At the AM05 level, orthorhombic ordered Sn₀.₇₅Si₀.₂₅O₂ (Immm, #71) shows an electron effective mass of 0.23 electron masses.
According to DFT-r2SCAN, orthorhombic Y₃GaSe₂ (Immm, #71) (+2% (001) biaxial strain, out-of-plane dimension fixed) has a density of states within about 0.2 eV of the Fermi level of 0.222 states/eV per atom, an energy relative to the unstrained cell of 10.00 meV/atom and a mean in-plane stress, positive in tension of 3.080 GPa.
According to WC, rhombohedral LaLu₄AgS₈ (R3m, #160) (remark: doubtful: it includes the strain energy of another functional's geometry) has a formation energy of -1.8 eV per atom.
At the DFT-PBEsol level, Mg2Sb2S4BrCl (Cm) shows a static dielectric constant of 23.
According to DFT-PBEsol, orthorhombic Nb₅Ag (Cmmm, #65) (+3% [100] uniaxial strain, lateral dimensions fixed) (remark: without LO-TO splitting) has a highest zone-center phonon of 223 cm⁻¹.
At the DFT-PBEsol level, tetragonal LaCaSi₄ (I-4m2, #119) shows a resistivity times mean free path, ρλ (along c) of 26.46 10⁻¹⁶ Ω m².
According to TASK, orthorhombic AgRhGeS₄ (Imma, #74) (remark: doubtful) has an electron effective mass of 0.50 electron masses.
At the PET-OMat-S (machine-learned potential) level, cubic Ba₂TiMnO₆ (Fm-3m, #225) (remark: not the ground state) shows a volume of 13 Å³ per atom.
At the DFT-r2SCAN level, MgCaO2 (Pmmn) shows a formation energy of -3.0 eV per atom.
According to r²SCAN+SOC, Sc2Co3Ga (R-3m) (at 2.5 GPa) has a density of states within about 0.2 eV of the Fermi level of 1.115 states/eV per atom.
According to SevenNet-0 (machine-learned potential), rhombohedral ScInSSe (R3m, #160) has an elastic constant C44 of 7.31 GPa, a Poisson's ratio (Hill average) of 0.323, a longitudinal speed of sound in a polycrystal of 3.241 km/s, a transverse speed of sound in a polycrystal of 1.657 km/s and an elastic Debye temperature of 189.5 K.
According to DFT-PBEsol, orthorhombic Rb₂AuBi (Cmcm, #63) has a shear modulus (Hill average) of 5.82 GPa, a Young's modulus (Hill average) of 15.38 GPa, a Poisson's ratio (Hill average) of 0.322, a longitudinal speed of sound in a polycrystal of 1.879 km/s and a transverse speed of sound in a polycrystal of 0.964 km/s.
According to MACE-MPA-0 (machine-learned potential), WZ InP (-1.6% strain applied along the [11-20] axis) has a lowest optical phonon at the zone centre (negative if imaginary) of 58.92 cm⁻¹.
According to DFT-PBEsol, tetragonal ordered MgGe₀.₅Si₀.₅As₂ (I-4, #82) has a formation energy of -0.3 eV per atom.
According to PBEsol on HSE06 bands + spin-orbit coupling, trigonal ordered K₀.₅Na₀.₅ZnP (P-3m1, #164) has an electron mobility at 300 K (mean over directions) of 443.8 cm²/(V s), an electron mobility at 300 K (in the basal plane) of 517.3 cm²/(V s), an electron mobility at 300 K (along c) of 297.0 cm²/(V s), a hole mobility at 300 K (mean over directions) of 66.89 cm²/(V s), a hole mobility at 300 K (in the basal plane) of 96.90 cm²/(V s) and a hole mobility at 300 K (along c) of 6.876 cm²/(V s).
According to vdW-DF3-opt1, tetragonal ordered KCaP₀.₅As₀.₅ (P4mm, #99) has an electron effective mass of 0.27 electron masses.